Simulation summary

zinc blende Al0.67Sc0.33N co-doped with 8.33% Zn and 8.33% Hf on the cation sites, stress-free, one quasi-random Al24Sc16Hf4Zn4N48 cell / HSE06 on r2SCAN+rVV10 geometries (remark: not checked against measurements) / ΔEv relative to wurtzite (anion alignment) 0.10 eV / conduction band edge position relative to the wurtzite conduction band edge, aligned at the anions -0.34 eV
aluminum-doped rocksalt Zn0.67Mg0.33O, dopant site fraction 4.17%, compensating cation-vacancy site fraction 2.08%, stress-free, one quasi-random Zn29Mg16Al2O48 cell / HSE06 on r2SCAN+rVV10 geometries (remark: not checked against measurements) / ΔEv relative to wurtzite (anion alignment) -0.20 eV / conduction band edge position relative to the wurtzite conduction band edge, aligned at the anions 0.65 eV
rock salt Zn0.67Mg0.33O with Se on 4.17% of the anion sites, stress-free, one quasi-random Zn32Mg16O46Se2 cell / HSE06 on r2SCAN+rVV10 geometries (remark: not checked against measurements) / ΔEv relative to wurtzite (anion alignment) 0.31 eV / conduction band edge position relative to the wurtzite conduction band edge, aligned at the anions 0.51 eV
planar-constrained hexagonal h-Al0.67Sc0.33N with 8.33% of the cations replaced by Zn and 8.33% by Si, stress-free, one quasi-random Al24Sc16Si4Zn4N48 cell / HSE06 on r2SCAN+rVV10 geometries (remark: not checked against measurements) / ΔEv relative to wurtzite (anion alignment) 0.75 eV / conduction band edge position relative to the wurtzite conduction band edge, aligned at the anions -0.34 eV
(Zn, Sn)-codoped GaN in the rocksalt structure (8.33% and 8.33% of cation sites, respectively), stress-free, one quasi-random Ga40Zn4Sn4N48 cell / HSE06 on r2SCAN+rVV10 geometries (remark: not checked against measurements) / ΔEv relative to wurtzite (anion alignment) -0.07 eV / conduction band edge position relative to the wurtzite conduction band edge, aligned at the anions -0.50 eV
(In, Gd)-codoped AlN in the rocksalt structure (4.17% and 4.17% of cation sites, respectively), stress-free, one quasi-random Al44In2Gd2N48 cell / HSE06 on r2SCAN+rVV10 geometries (remark: not checked against measurements; 4f levels left out) / ΔEv relative to wurtzite (anion alignment) 0.75 eV / conduction band edge position relative to the wurtzite conduction band edge, aligned at the anions 0.76 eV
ZnS:Cd (41.7 cat%), layered hexagonal structure with the layers fixed flat, stress-free, one quasi-random Zn28Cd20S48 cell / HSE06 on r2SCAN+rVV10 geometries (remark: not checked against measurements) / ΔEv relative to wurtzite (anion alignment) -0.08 eV / conduction band edge position relative to the wurtzite conduction band edge, aligned at the anions -0.35 eV
zinc blende AlN co-doped with 12.5% Mg and 12.5% Zr on the cation sites, stress-free, one quasi-random Al36Mg6Zr6N48 cell / HSE06 on r2SCAN+rVV10 geometries (remark: not checked against measurements) / ΔEv relative to wurtzite (anion alignment) -0.27 eV / conduction band edge position relative to the wurtzite conduction band edge, aligned at the anions -0.55 eV